HISS predicts that a Si vacancy near the SiO2/4H-SiC(0001) and (000-1) interfaces (0.7 Å into the 4H-SiC from interface 1, the Si face, (0001), of 4H-SiC against SiO2, at a site bonded to 3 C + 1 O) (remark: one site in one model; the defect moves or rebonds away from this site; includes a wider rearrangement of the stack; its rebonding leaves an atom further out short of a bond; a broken-symmetry spin state; the same calculation in HSE06 missed its lab check) has a U_eff (q = 0) of -0.21 eV.
HSE06 hybrid DFT gives near-interfacial V_O in an amorphous ZrO2/Al2O3 bilayer, both layers amorphous (4.2 Å into the amorphous Al2O3 from interface 2, at a site bonded to 3 Al) (remark: one site in one model; includes a wider rearrangement of the stack; a lower structure may be missing; this method missed its lab check) a U_eff (q = +1) of -1.89 eV.
HISS gives self-trapped holes (a peroxide at charge +2) in amorphous Ga-Zn oxide (Ga:Zn = 2:1) (on atoms within a few Å of an O site at the top of the valence band, originally bonded to Ga at 1.82 Å, Zn at 1.90 Å, Zn at 1.94 Å) (remark: a learned potential made the glass; not checked against measurements, and a related check on crystals missed; a single hole may be bound too weakly; one site in one model; a lower form of another sort isn't counted) a correlation energy U of -1.59 eV.
HSE06 hybrid DFT predicts that self-trapped holes (a peroxide at charge +2) in amorphous Ga2O3 (on atoms within a few Å of an O site at the top of the valence band, originally bonded to Ga at 1.76 Å, Ga at 1.83 Å) (remark: a learned potential made the glass; not checked against measurements, and a related check on crystals missed; a single hole may be bound too weakly; one site in one model) has a correlation energy U of -0.92 eV.
DD-PBE0 gives a substitutional nitrogen impurity (N_O) in an amorphous oxide of In and Ga in the atomic ratio 2:1 (at an O site originally bonded to Ga at 1.87 Å, Ga at 1.89 Å, In at 2.41 Å, In at 2.47 Å) (remark: a learned potential made the glass; not checked against measurements, and a related check on crystals missed; a single hole may be bound too weakly; one site in one model; a lower form of another sort isn't counted) a correlation energy U of -0.47 eV.
HISS predicts that a substitutional nitrogen impurity (N_O) in an amorphous oxide of In and Zn in the atomic ratio 5:1 (at an O site originally bonded to Zn at 2.04 Å, In at 2.27 Å, In at 2.32 Å, In at 2.43 Å, In at 2.53 Å) (remark: a learned potential made the glass; not checked against measurements, and a related check on crystals missed; a single hole may be bound too weakly; one site in one model) has a correlation energy U of -0.07 eV.
DD-PBE0 gives N on O's site in amorphous InGaZnO4 of low density (5.24 g/cm³) (at an O site originally bonded to Ga at 1.82 Å, Zn at 1.90 Å, In at 2.11 Å) (remark: a learned potential made the glass; not checked against measurements, and a related check on crystals missed; a single hole may be bound too weakly; one site in one model; includes a lasting rearrangement of the glass) a correlation energy U of 0.80 eV.
r2SCAN meta-GGA gives interstitial H near the interface of amorphous SiO2 on amorphous InGaZnO4 (1.9 Å into the amorphous InGaZnO4 from interface 2, bonded to 1 O at charge +1, bonded to 1 Zn at charge -1) (remark: one site in one model; the H stays a proton, with its electrons on the stack's own atoms; the same calculation in HSE06 missed its lab check) a U_eff (q = 0) of -1.28 eV.
HSE06 (relaxed in HSE06) gives interstitial O2 in an amorphous In–Ga–Zn oxide with atomic ratio In:Ga:Zn = 2:1:2 (mean over sites beside voids) (remark: a learned potential made the glass; not checked against measurements, and a related check on crystals missed) a correlation energy U of 0.30 eV.
HSE06 hybrid DFT predicts that nitrogen substituting for oxygen in amorphous indium gallium zinc oxide (In:Ga:Zn = 1:4:1) (at an O site originally bonded to Ga at 1.82 Å, Zn at 1.96 Å, In at 2.08 Å) (remark: a learned potential made the glass; not checked against measurements, and a related check on crystals missed; a single hole may be bound too weakly; one site in one model) has a correlation energy U of 0.95 eV.
HISS gives interstitial H near the interface of amorphous Al2O3 on amorphous InGa3Zn2O8 (5.5 Å into the amorphous InGa3Zn2O8 from interface 2, bonded to 1 O at charge +1, bonded to 2 Ga at charge -1) (remark: one site in one model; the same calculation in HSE06 missed its lab check) a U_eff (q = 0) of -4.17 eV.
HSE06 hybrid DFT predicts that a Si dangling bond (backed by three Si, a centre of the Pb family) near the interface of SiO2 on biaxially strained Si0.75Ge0.25(110) (in-plane lattice constant of Si) (0.8 Å into the Si0.75Ge0.25 from interface 2) (remark: one site in one model; this method failed its lab check on Si and SiC) has a U_eff (q = 0) of 0.90 eV.
r2SCAN meta-GGA gives a substitutional nitrogen impurity (N_O) in an amorphous oxide of In and Zn in the atomic ratio 1:1 (at an O site originally bonded to In at 2.08 Å, In at 2.09 Å, In at 2.26 Å, In at 2.33 Å) (remark: a learned potential made the glass; not checked against measurements, and a related check on crystals missed; a single hole may be bound too weakly; one site in one model; includes a lasting rearrangement of the glass) a correlation energy U of 0.19 eV.
r2SCAN meta-GGA predicts that a peroxide defect (q = +2) formed by hole self-trapping in amorphous Ga-Zn oxide with Ga:Zn = 5:1 (on atoms within a few Å of an O site at the top of the valence band, originally bonded to Ga at 1.83 Å, Ga at 1.84 Å, Zn at 2.01 Å) (remark: a learned potential made the glass; not checked against measurements, and a related check on crystals missed; a single hole may be bound too weakly; one site in one model; a lower form of another sort isn't counted; the holes would rather be in the valence band) has a correlation energy U of -0.62 eV.
r2SCAN meta-GGA predicts that a Ge dangling bond (backed by two Si and one Ge) near the interface of SiO2 on relaxed Si0.5Ge0.5(001) (1.4 Å into the Si0.5Ge0.5 from interface 1) (remark: one site in one model; the same calculation in HSE06 failed its lab check on Si and SiC) has a U_eff (q = 0) of 0.59 eV.
TASK predicts that interstitial O near the interface of amorphous HfO2 on amorphous In3GaZn2O8 (5.8 Å into the amorphous In3GaZn2O8 from interface 2, bonded to 1 O at charge +2, bonded to 1 Ga + 2 In + 1 Zn at charge -2) (remark: one site in one model; the defect moves or rebonds away from this site; not converged with the cell's size; the same calculation in HSE06 missed its lab check) has a U_eff (q = 0) of 1.36 eV and a U_eff (q = -1) of -0.30 eV.